Calculated properties

Task: estimate the PBEsol on HSE06 geometries result for the complex formed by carbon substituting for nitrogen and hafnium substituting for aluminum in AlN (charge +1, spin 1/2, about C3v symmetry, nucleus: Al with 4 N at 1.88 to 1.95 Å, 7.05 Å from the atom with the most spin).
Answer: quadrupole coupling eQVzz/h of ²⁷Al 4.91 MHz and net spin on the atom (in its Voronoi cell) 0.001 electrons